formula	space group	system	functional	result
trigonal GeRe2O6	P-31m, No. 162	-	r²SCAN	volume per atom 9.8 Å^3/atom
cubic SrCa3Te4	Pm-3m, No. 221	-	r²SCAN	net magnetic moment μ 0.00 Bohr magnetons per atom
cubic LiZrNiIn	F-43m, No. 216	temperature: 300	Boltzmann equation in PET-MAD, on a structure that the potential relaxed and DFT didn't	wave-like tunneling fraction of κ_L at 300 K from the Boltzmann transport equation with a machine learning potential 2.79 %; fraction of the scattering of heat-carrying phonons arising from four-phonon (4ph) processes at 300 K in a Boltzmann transport calculation with a machine learning interatomic potential (MLIP) 21.5 %; MFP below which phonons contribute 50% of κ_lat at 300 K (ML potential, BTE) 13.6 nm; lattice contribution to the a-axis thermal conductivity at 300 K (MLFF + BTE) 7.17 W/m-K; lattice contribution to the thermal conductivity along b at 300 K (Boltzmann transport, ML interatomic potential) 7.17 W/m-K; lattice thermal conductivity along the c axis at 300 K (BTE, MLIP) 7.17 W/m-K
Co3Ge4Si3	Im-3m	(321) surface, no spin	r²SCAN	work function φ 4.70 eV
orthorhombic Sr2Ag2Hg2Nb3O10	Cmmm, No. 65	-	r2SCAN+rVV10, from the optical spectrum	intraband plasma energy ħω_p 3.05 eV
tetragonal Ga2Te5 (digallium pentatelluride)	I4/m, No. 87	temperature: 600, bands: hse06, carriers: electrons, doping: 19	AMSET without the carriers' screening of phonons (r2SCAN's bands fitted to HSE06's, with spin-orbit coupling)	μ_n at 600 K from AMSET 85 cm²/(V s); second-best-axis μ_n at 600 K computed with AMSET 70 cm²/(V s); fraction of electron scattering due to polar phonons in the pure crystal at 600 K 96 %; electron POP scattering rate at 600 K (undoped crystal) 71.8 per ps; AMSET carrier mobility at an n-type doping level of 10¹⁹ cm⁻³ and T = 600 K 74 cm²/(V s); σ (AMSET, n_e = 10¹⁹ cm⁻³, T = 600 K) 119 S/cm
rhombohedral TlYS2	R-3m, No. 166	-	r²SCAN	ΔH_f -1.74 eV/atom
Zn2HfSnN4	Pc	-	PBEsol	ΔH_f -0.51 eV/atom
tetragonal Mg2Rh2B	I4/mmm, No. 139	-	PBEsol	modulus of elasticity in shear 77 GPa; modulus of elasticity 197 GPa
tetragonal YTc3Si	P4/nmm, No. 129	-	r2SCAN+rVV10	volume per atom 17.1 Å^3/atom
hexagonal Na6AlAs3	P6_3/m, No. 176	-	HSE06	theoretical E_gap 1.15 eV
orthorhombic CdIn3AsSe4	C222_1, No. 20	-	r2SCAN+rVV10	crystal density 5.50 g/cm³; E_hull (compound itself excluded from the hull) 8 meV per atom; atomisation energy per atom 3.20 eV/atom